- Mg3NiO4 (space group I4/mmm, No. 139): GGA-PBEsol volume 9.2 Å³ per atom
- Al10Ru2Sm (space group Cmcm, No. 63): r2SCAN meta-GGA density 4.91 g/cm³, energy above competing phases -42 meV/atom, states at Fermi level 0.23 per eV per atom